r²SCAN run on baddeleyite-type HfO₂, C–Sr defect pair (CO–SrHf), charge +4, at a 3-fold site of O, C1 symmetry, local vibrational mode: the 2nd highest of 4 (remark: its lab check passed, but had no case like this) finished: vibrational frequency in the harmonic approximation = 1426 cm^-1, harmonic wavenumber ν̃ with the defect's carbon-12 atom replaced by carbon-13 = 1386 cm^-1
ωB97M-V//r²SCAN+rVV10 run on amorphous SiO2 with 4.1 OH per nm², reaction [C6H4N3]* + Ru(EtCp)2 → EtCp* + [C6H4N3]Ru(EtCp) (Ru(EtCp)2 = bis(ethylcyclopentadienyl)ruthenium) at a full inhibitor layer of benzotriazole (bound by benzotriazole + OH* → C6H4N3* + H2O; 2.1 per nm²), less one molecule per cell,, 1.45 nm² cell (remark: not checked against measurements; one patch of a glass that a learned potential made; the reference layer relaxed to a lower form; the slab has a lower form) finished: energy of the adsorbed products relative to the separated reactants = 1.79 eV
ωB97X-D3(BJ) run on gaseous Si(O)H(OH)⁺, doublet, cation of: hydrido(hydroxo)oxosilicon finished: Hirshfeld charge of the silicon atom = 0.92 e, Hirshfeld partial charge on the terminal oxygen bound to the central silicon = -0.04 e, Hirshfeld partial charge on the terminal hydrogen bound to the central silicon = 0.06 e, charge on the hydroxy group from Hirshfeld population analysis = 0.06 e, Hirshfeld spin on Si = 0.06, integrated spin density on the monoatomic O ligand of the central Si (Hirshfeld partitioning) = 0.90
RPBE//rev-vdW-DF2 run on surface reaction SiN(CH₃)₂* → N(CH₃)₂* + Si* on the Ni-terminated δ-Ni₂Si(100) surface (axes b < a < c) (remark: not checked against measurements; the surface itself rearranges) finished: Δ_rE for separately adsorbed species = 0.29 eV
HSE06 run on wurtzite GaN [P6₃mc, #186], Zn substituting for Ga (ZnGa), ground-state structure at each charge state q (remark: not checked against measurements) finished: thermodynamic transition level ε(0/-1) relative to the valence band maximum at a hydrostatic volumetric strain of -1.5% = 0.380 eV, thermodynamic transition level ε(0/-1) relative to the valence band maximum at a hydrostatic volumetric strain of +1.5% = 0.386 eV, (0/-1) charge transition level above the VBM at -2% biaxial strain in the (001) plane = 0.382 eV, (0/-1) charge transition level above the VBM at +2% biaxial strain in the (001) plane = 0.293 eV, Fermi level above E_V at which the stable charge state changes between 0 and -1, for the lowest-energy defect orientation at -1% strain under uniaxial stress along [100] = 0.365 eV, Fermi level above E_V at which the stable charge state changes between 0 and -1, for the lowest-energy defect orientation at +1% strain under uniaxial stress along [100] = 0.377 eV
PBEsol run on Ru [P6₃/mmc, #194], step running along the [0001] direction on the (101̄0) facet, single-height step modelled by the stepped (41̄3̄0) surface without reconstruction, terraces 9.4 Å across ending in two closely spaced planes, edge termination ranked second in stability by PBEsol, whose most undercoordinated atom is 5-coordinate Ru (remark: such dipoles came out smaller than the few measured ones) finished: electric dipole moment of one repeat length of step (positive for work function change ΔΦ < 0) = 0.406 D
r²SCAN+rVV10//rev-vdW-DF2 run on the reaction Al(CH3)3* + ScBr3* → Al(CH3)3Br* + ScBr2* on Al/Sc-terminated Al3Sc(111) (remark: the same calculation in rev-vdW-DF2 missed its lab check; the saddle is only one stage's, and another may be higher; DFT didn't follow the whole path; the top lies below the separated reactants or products) finished: energy barrier measured from the isolated adsorbed reactants = 0.77 eV
ωB97M-V//ωB97X-D3(BJ) run on gaseous BH(iPr), name: hydrido(isopropyl)boron (remark: not checked against measurements) finished: IE_ad (rearranged cation structure) = 6.47 eV
rev-vdW-DF2//PBE0-D3(BJ) run on gas-phase reaction RhCp(CO)2 → Rh(CO)2 + Cp (remark: not checked against measurements) finished: reaction enthalpy at 298 K = 366.5 kJ mol⁻¹
r²SCAN run on melt-quenched amorphous InGaZnO₄ (quench rate 270 K/ps), O atom (bonded to 1 Ga and 2 Zn; 2.73 Å from the defect) at an O vacancy (charge +2; the missing O was bonded to 2 Ga and 1 Zn; nearest metals Ga at 2.1 Å, Ga at 2.7 Å, Zn at 2.7 Å, Ga at 3.4 Å and Zn at 3.9 Å) (remark: not checked against measurements; a learned potential made the glass; without the cell's charged background, about 0.2 eV higher per unit of positive charge; with the core hole its sign may differ) finished: initial-state O 1s core-level binding energy shift relative to the O average in the defect-free film = 0.24 eV, defect-induced initial-state shift in the O 1s binding energy of the same atom = 0.37 eV
RPBE//rev-vdW-DF2 run on the reaction Mo((CH3)3CN)2(N(CH3)2)2(g) + 7/2 CH3OH(g) → Mo(s) + 4 HN(CH3)2(g) + 7/2 CO(g) + 4 CH4(g) (remark: this method missed its lab check, putting depositions too far uphill) finished: electronic energy of reaction = 0.79 eV, thermodynamic driving force as ΔG of reaction at 200 °C, each gas at 1 bar = -4.56 eV, thermodynamic driving force as ΔG of reaction at 300 °C, each gas at 1 bar = -5.57 eV, thermodynamic driving force as ΔG of reaction at 400 °C, each gas at 1 bar = -6.55 eV
r²SCAN+rVV10 run on a free-standing (0001) film of 4 cation layers cut from α (corundum, R-3c) Al2O3, indexed on a 4.8 × 4.8 × 13.0 Å cell, bare (remark: not checked against measurements) finished: average bond length in cation layer 1 from the surface (averaged over both surfaces) = 1.797 angstrom, average bond length in cation layer 2 from the surface (averaged over both surfaces) = 1.905 angstrom
r²SCAN+rVV10 run on clean (010) facet of β-Ga₂O₃, reaction Ga* + HfCl4(g) → [1 Hf in Ga's place, with 1 Cl adsorbed]* + GaCl3(g) at a top Ga atom (originally bonded to 3 O), cell area 1.37 nm² (remark: not checked against measurements; the surface is metastable, as it has a lower form) finished: ΔE_conv = -2.09 eV
r²SCAN run on antipolar orthorhombic (Pbca) Hf0.5Zr0.5O2 with Sb on 6.25% of the cation sites and compensating vacancies on 1.56% of the O sites, stress-free, one quasi-random Hf15Zr15Sb2O63 cell (remark: not checked against measurements) finished: ΔE relative to the polar Pca2_1 phase = -1.4 meV per formula unit
PBEsol run on the Σ17 (410)[001] symmetric tilt grain boundary in fcc Rh (remark: not checked against measurements) finished: work of separation, W_sep = 4.20 J/m2
rev-vdW-DF2//r²SCAN+rVV10 run on Si(001)-(2×1)-H surface, reaction H* + H* → H2(g) (recombinative desorption; both atoms leave one Si atom) with both atoms from the first of two neighbouring top atoms that aren't dimerised (SiH-H and SiH-H), surface supercell of 2.36 nm² (remark: not checked against measurements) finished: reaction energy ΔE_r to the isolated products = 1.51 eV, E_rxn, adsorbed final state, no desorption = 1.72 eV
transition-state theory on HSE06-D3(BJ)//r²SCAN+rVV10 with a CCSD(T) cluster correction run on β-Si₃N₄(0001) with Cl and NH coverages of 6.0 and 6.0 nm⁻², etch step (*N)2(*NH)SiCl + HF(g) + HF(g) → (*N)2(*NH)SiF + HCl(g) + HF(g) (HF replacing Cl, with a second HF as the proton's relay), in-plane cell area of 1.50 nm² (remark: r2SCAN+rVV10 missed its lab check on barriers) finished: common logarithm of the rate coefficient in s⁻¹ for crossing the barrier from the adsorbed state at 25 °C = -21.7, common logarithm of the rate coefficient in s⁻¹ for crossing the barrier from the adsorbed state at 250 °C = -8.1, common logarithm of the rate coefficient in s⁻¹ for crossing the barrier from the adsorbed state at 600 °C = -0.9
r²SCAN-D4//ωB97X-D3(BJ) run on ligand-exchange pathway from MoOF₄ + AlH₃ to MoH(O)F₃ + AlH₂F in the gas phase (remark: not checked against measurements) finished: enthalpy of reaction at 298 K = -60.2 kJ mol⁻¹
LDA run on 3-layer stack of InSe in AbbA CaaC AbbA stacking, anion positions in capital letters, lowest atomic plane first (remark: not checked against measurements) finished: perpendicular separation of neighbouring atomic planes across the gap between layers 1 and 2 from the bottom = 2.873 angstrom, perpendicular separation of neighbouring atomic planes across the gap between layers 2 and 3 from the bottom = 2.873 angstrom
r²SCAN run on a-InZnO (In:Zn = 2:1), Zn atom (neighbours O at 1.86, 1.99, 2.00 and 2.03 Å; H at 1.80 Å; nearest metal Zn at 3.00 Å; 1.8 Å from the defect) at an O vacancy holding two H (charge +1; as two H on metals; the missing O was bonded to 3 In and 1 Zn; nearest metals In at 2.2 Å, In at 2.2 Å, In at 2.5 Å, Zn at 2.6 Å and In at 3.3 Å) (remark: a learned potential made the glass; the structure isn't a minimum in HSE06; this form is never the stable one in HSE06) finished: s-orbital spin population in the atom's PAW sphere = -0.014 electrons, p-projected spin density integrated over the atomic PAW sphere = -0.007 electrons, d-projected spin population within the atomic PAW sphere = 0.095 electrons
r²SCAN run on a-InZnO (In:Zn = 1:1), In atom (neighbours O at 2.06, 2.08 and 2.23 Å; nearest metal In at 3.13 Å; 1.88 Å from the defect) with the most spin in its sphere at an O vacancy (charge +1; the missing O was bonded to 3 In; nearest metals In at 1.9 Å, In at 2.1 Å, In at 2.7 Å, Zn at 3.0 Å and Zn at 3.3 Å) (remark: not checked against measurements; a learned potential made the glass; this method's Ga and In couplings were 30 to 70% too small in two measured radicals; the isotropic part lacks core polarization; this form is never the stable one in HSE06) finished: isotropic ¹¹⁵In HFCC = 1940 MHz, ¹¹⁵In hyperfine coupling tensor principal component (smallest in magnitude) = 1862 MHz, ¹¹⁵In A-tensor principal value (middle by absolute value) = 1871 MHz, strongest principal hyperfine coupling to the indium-115 nucleus = 2086 MHz
rev-vdW-DF2 run on reaction SiClN(CH3)2* → SiN(CH3)2* + Cl* on Si-terminated ZrSi2(021) (axes c < a < b) (remark: not checked against measurements) finished: Δ_rE for separately adsorbed species = -0.82 eV
B3LYP-D4/C-PCM run on aqueous Si(NH2)3-NHSiF3, before any attack on the bond shown by the dash finished: silicon–nitrogen separation along the bond to the leaving group = 1.757 angstrom
PBEsol run on Ca and Si co-doped wurtzite GaN (16.7% and 16.7% of cation sites, respectively), single-domain (0001) epitaxial film, -2% biaxial strain, alloy modeled by one Ga₃₂Ca₈Si₈N₄₈ SQS (remark: the same calculation in r2SCAN+rVV10 missed its lab check; functionals disagree widely) finished: clamped-film piezoelectric coefficient d33,f along the film normal = 1.30 pm/V
r²SCAN run on Ti [P6₃/mmc, #194], one boron atom captured by a single vacancy, B coordinated by 12 Ti finished: minimum B-Ti distance = 2.69 angstrom, B–vacancy distance (vacancy on the nearest ideal Ti site) = 0.00 angstrom
ωB97M-V//ωB97X-D3(BJ) run on gas-phase dissociation GeMe3(OAc)⁻ (in loosely held pieces) → GeMe3⁻ + OAc (remark: not checked against measurements; the ion is at best metastable) finished: dissociation energy D_0 = 2.55 eV
ωB97X-D3(BJ) run on gaseous MoOF3⁻, triplet, anion of: trifluorooxomolybdenum finished: Hirshfeld charge of the molybdenum atom = 0.64 e, Hirshfeld charge of the oxygen atom = -0.48 e, Hirshfeld partial charge on each fluorine atom = -0.40 e, Hirshfeld spin on Mo = 1.73, Hirshfeld spin on O = 0.03, spin population (Hirshfeld) of each fluorine atom = 0.08
r²SCAN run on Cl occupying the oxygen site in amorphous 1:2:1 In-Ga-Zn oxide, local environment of the original O: Ga–O 1.84 and 1.93 Å, In–O 2.10 Å, Zn–O 2.30 Å (remark: a learned potential made the glass; not checked against measurements; one site in one model; includes a lasting rearrangement of the glass) finished: incorporation energy of ½Cl₂ into the O vacancy (initial charge 0, final charge +1, Fermi energy at the CBM, negative if exothermic) = -1.42 eV, incorporation energy of ½Cl₂ into the O vacancy (initial charge +2, final charge +1, Fermi energy at the CBM, negative if exothermic) = -1.65 eV
ωB97M-V//ωB97X-D3(BJ) run on gas-phase dissociation Mo(iPrCp)2H⁺ (rearranged) → Mo(iPrCp)2 + H⁺ (remark: not checked against measurements; a ground state's spin is unsure) finished: dissociation energy D_0 = 10.27 eV
HSE06 on r²SCAN+rVV10 geometries run on vacuum-separated Hf₀.₅Zr₀.₅O₂ (001) slab containing 6 cation planes and constructed from the non-centrosymmetric orthorhombic structure (space group Pca2_1), polar axis c, Hf and Zr in alternate planes, at -3% biaxial strain, with 1 × (OH⁻ added on the positive face and H⁺ added on the negative face) per 25 Å² cell (remark: not checked against measurements; sensitive to the arrangement of H) finished: difference in vacuum energy level, positively poled face minus negatively poled face = -0.59 eV
B2GP-PLYP-D3(BJ)//ωB97X-D3(BJ) run on ionizing electron–W(CO)₃(PH₃) collision in the gas phase that yields the W(CO)₃ cation, a neutral PH₃ fragment and 2 free electrons (remark: not checked against measurements) finished: thermodynamic threshold energy at 0 K = 9.94 eV
PBEsol run on face-centered cubic Pt, substitutional Zr (ZrPt) (remark: this method missed its lab check) finished: relaxation volume ΔV_rel = 4.0 Å³, slope of the defect formation energy versus biaxial strain in the (111) plane (tensile positive) = -56 meV/%, strain coefficient of the formation energy for uniaxial stress along [100], tension positive = -12 meV/%